Calculated properties

r²SCAN+rVV10 run on silicon-doped tetragonal ZrO2 (space group P42/nmc) with clustered, neighbouring dopants occupying 12.5% of the cation sites, stress-free, Zr28Si4O64 cell (remark: the tetragonal cell is distorted, and is tetragonal only on average) finished: ECN(Si) = 4.6, average length of bonds to Si = 1.713 Å, ECN(Zr) = 6.6, average length of bonds to Zr = 2.147 Å, ECN(O) = 2.9, average length of bonds to O = 2.040 Å
r²SCAN+rVV10 run on Si-doped Pbcn HfO2 (6.25 cat.% Si), clamped to the polar phase's (001) plane at -1% biaxial strain, in its own lowest orientation, one quasi-random Hf30Si2O64 cell finished: ECN(Si) = 5.9, average length of bonds to Si = 1.840 Å, ECN(Hf) = 5.8, average length of bonds to Hf = 2.090 Å, ECN(O) = 2.8, average length of bonds to O = 2.062 Å
r²SCAN+rVV10 run on antipolar orthorhombic (Pbca) Hf0.5Zr0.5O2 with Si on 6.25% of the cation sites, clamped to the polar phase's (001) plane at -1% biaxial strain, in its own lowest orientation, one quasi-random Hf15Zr15Si2O64 cell finished: ECN(Si) = 4.6, average length of bonds to Si = 1.763 Å, ECN(Hf) = 6.8, average length of bonds to Hf = 2.133 Å, ECN(Zr) = 6.7, average length of bonds to Zr = 2.145 Å
r²SCAN+rVV10 run on Si-doped m-HfO2 (space group P21/c), 3.12 cat.% Si, with uncompensated O vacancies at 3.12% of O sites, stress-free, one quasi-random Hf31SiO62 cell finished: ECN(Si) = 2.0, average length of bonds to Si = 1.748 Å, ECN(Hf) = 6.6, average length of bonds to Hf = 2.120 Å, ECN(O) = 3.4, average length of bonds to O = 2.113 Å
r²SCAN+rVV10 run on tetragonal (P42/nmc) ZrO2 doped with 9.38 at.% Si (cation basis), stress-free, one quasi-random Zr29Si3O64 cell finished: ECN(Si) = 4.0, average length of bonds to Si = 1.669 Å, ECN(Zr) = 6.3, average length of bonds to Zr = 2.133 Å, ECN(O) = 2.8, average length of bonds to O = 2.045 Å
r²SCAN+rVV10 run on Si-doped polar orthorhombic ZrO2 (Pca2₁) with Si on 6.25% of cation sites, stress-free, one quasi-random Zr30Si2O64 cell finished: ECN(Si) = 4.8, average length of bonds to Si = 1.736 Å, ECN(Zr) = 6.4, average length of bonds to Zr = 2.131 Å, ECN(O) = 3.0, average length of bonds to O = 2.084 Å
r²SCAN+rVV10 run on Si-doped m-HfO2 (space group P21/c), 6.25 cat.% Si, with uncompensated O vacancies at 3.12% of O sites, stress-free, one quasi-random Hf30Si2O62 cell finished: ECN(Si) = 3.6, average length of bonds to Si = 1.812 Å, ECN(Hf) = 6.5, average length of bonds to Hf = 2.116 Å, ECN(O) = 3.3, average length of bonds to O = 2.095 Å
r²SCAN+rVV10 run on antipolar orthorhombic (Pbca) HfO2 with Si on 12.5% of the cation sites, with the dopants filling adjacent cation planes in turn, normal to the polar phase's c axis, stress-free, Hf28Si4O64 cell finished: ECN(Si) = 4.6, average length of bonds to Si = 1.725 Å, ECN(Hf) = 6.7, average length of bonds to Hf = 2.129 Å, ECN(O) = 2.9, average length of bonds to O = 2.036 Å
r²SCAN+rVV10 run on rutile TiO2 supercell (8 formula units) with 3 Si substituting for Ti, one quasi-random cell, stress-free, space group P-1 (remark: not checked against measurements; functionals give different space groups) finished: effective co-ordination number of silicon = 5.3, maximum deviation of silicon from its ideal crystallographic position = 0.29 Å, maximum deviation of oxygen from its ideal crystallographic position = 0.23 Å
r²SCAN+rVV10 run on Si-doped m-ZrO2 (space group P21/c), 3.12 cat.% Si, with uncompensated O vacancies at 1.56% of O sites, stress-free, one quasi-random Zr31SiO63 cell finished: ECN(Si) = 4.8, average length of bonds to Si = 1.773 Å, ECN(Zr) = 6.5, average length of bonds to Zr = 2.135 Å, ECN(O) = 3.3, average length of bonds to O = 2.114 Å
r²SCAN+rVV10 run on Hf0.5Zr0.5O2 (polar orthorhombic, Pca2_1) co-doped with La on 6.25% and Si on 3.12% of cation sites, with charge-compensating vacancies on 1.56% of the O sublattice, stress-free, one quasi-random Zr15Hf14La2SiO63 cell finished: ECN(Si) = 4.0, average length of bonds to Si = 1.660 Å, ECN(O) = 3.1, average length of bonds to O = 2.109 Å
r²SCAN+rVV10 run on polar orthorhombic (Pca21) ZrO2 with Si on 3.12% of the cation sites and uncompensated vacancies on 3.12% of the O sites, stress-free, one quasi-random Zr31SiO62 cell finished: ECN(Si) = 5.5, average length of bonds to Si = 1.810 Å, ECN(Zr) = 6.4, average length of bonds to Zr = 2.141 Å, ECN(O) = 3.3, average length of bonds to O = 2.118 Å
r²SCAN+rVV10 run on Si-doped m-ZrO2 (space group P21/c), 6.25 cat.% Si, with uncompensated O vacancies at 3.12% of O sites, stress-free, one quasi-random Zr30Si2O62 cell finished: ECN(Si) = 3.0, average length of bonds to Si = 1.703 Å, ECN(Zr) = 6.4, average length of bonds to Zr = 2.131 Å, ECN(O) = 3.1, average length of bonds to O = 2.094 Å
r²SCAN+rVV10 run on rutile TiO2 supercell (8 formula units) with 1 Si substituting for Ti, (110) film clamped to the lattice of SnO2, space group P1 (remark: not checked against measurements; for one orientation of the dopants) finished: effective co-ordination number of silicon = 4, maximum deviation of silicon from its ideal crystallographic position = 0.67 Å, maximum deviation of oxygen from its ideal crystallographic position = 0.47 Å
r²SCAN+rVV10 run on tetragonal (P42/nmc) ZrO2 doped with 6.25 at.% Si (cation basis), clamped to the polar phase's (001) plane at +1% biaxial strain, in its own lowest orientation, one quasi-random Zr30Si2O64 cell (remark: the tetragonal cell is distorted, and is tetragonal only on average) finished: ECN(Si) = 4.0, average length of bonds to Si = 1.671 Å, ECN(Zr) = 6.2, average length of bonds to Zr = 2.134 Å, ECN(O) = 2.9, average length of bonds to O = 2.076 Å
r²SCAN+rVV10 run on a (101) superlattice of rutile TiO2 and SiO2, 2 and 1 cation planes in turn, stress-free, space group P21/c (remark: not checked against measurements) finished: effective co-ordination number of silicon = 5.8, maximum deviation of silicon from its ideal crystallographic position = 0.00 Å, maximum deviation of oxygen from its ideal crystallographic position = 0.17 Å
r²SCAN+rVV10 run on Si-doped polar orthorhombic HfO2 (Pca2₁) with Si on 3.12% of cation sites, stress-free, one quasi-random Hf31SiO64 cell finished: ECN(Si) = 5.3, average length of bonds to Si = 1.816 Å, ECN(Hf) = 6.6, average length of bonds to Hf = 2.125 Å, ECN(O) = 3.3, average length of bonds to O = 2.106 Å
r²SCAN+rVV10 run on antipolar orthorhombic (Pbca) HfO2 with Si on 6.25% of the cation sites and uncompensated vacancies on 1.56% of the O sites, stress-free, one quasi-random Hf30Si2O63 cell finished: ECN(Si) = 3.7, average length of bonds to Si = 1.770 Å, ECN(Hf) = 6.7, average length of bonds to Hf = 2.128 Å, ECN(O) = 3.2, average length of bonds to O = 2.095 Å
r²SCAN+rVV10 run on Si-doped polar orthorhombic Hf0.5Zr0.5O2 (Pca2₁) with Si on 6.25% of cation sites, stress-free, one quasi-random Hf15Zr15Si2O64 cell finished: ECN(Si) = 4.9, average length of bonds to Si = 1.738 Å, ECN(Hf) = 6.3, average length of bonds to Hf = 2.115 Å, ECN(Zr) = 6.5, average length of bonds to Zr = 2.133 Å
r²SCAN+rVV10 run on orthorhombic antipolar ZrO2 (space group No. 61, Pbca) containing silicon on 18.8% of its cation sites, stress-free, one quasi-random Zr26Si6O64 cell finished: ECN(Si) = 4.3, average length of bonds to Si = 1.688 Å, ECN(Zr) = 6.4, average length of bonds to Zr = 2.136 Å, ECN(O) = 2.6, average length of bonds to O = 1.987 Å
r²SCAN+rVV10 run on Si/Sn co-substituted Pca2₁ HfO2 (Si on 3.12% of cation sites, Sn on 3.12% of cation sites), stress-free, one quasi-random Hf30SiSnO64 cell finished: ECN(Si) = 5.3, average length of bonds to Si = 1.813 Å, ECN(Hf) = 6.6, average length of bonds to Hf = 2.124 Å, ECN(Sn) = 6.3, average length of bonds to Sn = 2.097 Å
r²SCAN+rVV10 run on tetragonal (P42/nmc) HfO2 doped with 12.5 at.% Si (cation basis), stress-free, one quasi-random Hf28Si4O64 cell (remark: the tetragonal cell is distorted, and is tetragonal only on average) finished: ECN(Si) = 4.2, average length of bonds to Si = 1.685 Å, ECN(Hf) = 6.3, average length of bonds to Hf = 2.112 Å, ECN(O) = 2.7, average length of bonds to O = 2.008 Å
r²SCAN+rVV10 run on monoclinic Hf0.5Zr0.5O2 of space group P21/c doped with Al (12.5% of cation sites) and Si (6.25% of cation sites), compensated by vacancies on 3.12% of O sites, stress-free, one quasi-random Hf13Zr13Al4Si2O62 cell finished: ECN(Si) = 4.0, average length of bonds to Si = 1.648 Å, ECN(O) = 2.8, average length of bonds to O = 2.019 Å
r²SCAN+rVV10 run on Zn/Si co-doped rocksalt Al0.75Sc0.25N with 2.08% Zn and 2.08% Si on the cation sites, stress-free, one quasi-random Al34Sc12SiZnN48 cell finished: ECN(Si) = 6.0, average length of bonds to Si = 1.962 Å, ECN(N) = 5.8, average length of bonds to N = 2.073 Å
r²SCAN+rVV10 run on Si/Ce co-substituted Pca2₁ HfO2 (Si on 6.25% of cation sites, Ce on 6.25% of cation sites), stress-free, one quasi-random Hf28Si2Ce2O64 cell finished: ECN(Si) = 4.3, average length of bonds to Si = 1.711 Å, ECN(Hf) = 6.5, average length of bonds to Hf = 2.122 Å, ECN(Ce) = 6.6, average length of bonds to Ce = 2.257 Å